DFT results

[r²SCAN+U] Mg14CoMnO16 [P4/mmm], neutral Mn vacancy, Mn-rich: ΔEf = 2.19 eV
[r²SCAN+rVV10] mitrofanovite Pt₃Te₄ [R3̄m], V_Te⁰ defect, site 6c at 0 0 0.29, Te-rich: ΔEf = 2.19 eV